Cr1 N5 Nb1 W3 (P3m1), -1.5% biaxial strain parallel to (0001) by GGA-PBEsol -> electronic density of states near the Fermi level (within about 0.2 eV) 0.558 states/eV per atom, spin polarization around the Fermi energy 15.08 %
Hf1 N2 Nb1 (P-6m2) by GGA-PBE -> electronic density of states near the Fermi level (within about 0.2 eV) 0.349 states/eV per atom, average electron speed at the Fermi level 4.533 10⁵ m/s, G_Hill 161.8 GPa, modulus of elasticity (Hill average) 407.4 GPa, elastic stiffness coefficient c11 524.7 GPa, elastic stiffness coefficient c12 174.8 GPa
Mo1 Nb1 S2 Se2 (Cm) by PBE+D3(BJ) -> electronic density of states near the Fermi level (within about 0.2 eV) 0.532 states/eV per atom
CuInO₂ (copper indium oxide) (R3m) by revPBE+U -> electronic density of states near the Fermi level (within about 0.2 eV) 0.273 states/eV per atom, average electron speed at the Fermi level 1.784 10⁵ m/s
C2 Hf5 N3 (I4/mmm), uniaxially strained by +2.4% along [001], zero transverse strain by GGA-PBEsol -> electronic density of states near the Fermi level (within about 0.2 eV) 0.242 states/eV per atom, E_strained − E_unstrained 11.48 meV/atom, uniaxial normal stress (compression negative) 12.68 GPa
Co₂C (dicobalt carbide) (Pnnm), +4.5% [001]/[010] shear strain by LAK -> electronic density of states near the Fermi level (within about 0.2 eV) 0.884 states/eV per atom
Hf1 Mo1 N2 (P-6m2), uniaxially strained by +1.6% along [1-100], zero transverse strain by r²SCAN -> electronic density of states near the Fermi level (within about 0.2 eV) 0.427 states/eV per atom
δ′-dititanium nitride, -1.5% biaxial strain parallel to (001) by GGA-PBE -> electronic density of states near the Fermi level (within about 0.2 eV) 0.415 states/eV per atom, E_strained − E_unstrained 8.549 meV/atom, average in-plane stress (tensile positive) -7.322 GPa